Simulation summary

LDA run on TiIrO4 (Cmmm, orthorhombic) finished: average volume per atom = 10 Å³/atom
PBE run on LiO4Br, S substituting for Br in a sheet, 1 in 4 finished: calculated width of the largest electronic gap close to EF = 3.198 eV, calculated HOMO-LUMO energy gap ΔEHL = 0.261 eV
PBE run on C54 TiSi2, (001) slab, t_film = 6.4 Å finished: work function φ = 3.8 eV [observed: TiSi2 (Fddd): work function 4 eV]
r2SCAN+rVV10 run on ZrTi2N3 (P-3m1, trigonal), (10-10) slab, t_film = 10.6 Å finished: N(E) within ~0.2 eV of EF = 0.451 states/eV per atom
HSE06@PBE run on ordered Al0.25Ga0.75As (Cm, monoclinic), (010) slab, t_film = 7.9 Å finished: calculated energy band gap = 2.1 eV [observed: Al0.25Ga0.75As (alloy, F-43m): band gap 1.81 eV (film, 300 K, direct, reflectivity)]
PBE run on Sn2Si3CGe4 (Imm2, orthorhombic) finished: a-axis lattice constant = 3.909 Å, b = 3.973 Å, lattice constant c = 28.34 Å
PBEsol run on rutile-type ZnF2, (110) slab, t_film = 6.8 Å finished: calculated smallest direct gap = 3.391 eV [observed: bulk ZnF2 (P42/mnm): band gap 7.0 eV]
LAK run on ZrSiS (P4/nmm, tetragonal), (100) slab, t_film = 10.5 Å (remark: doubtful: it includes the strain energy of another functional's geometry) finished: E_surf = 1.6 J/m^2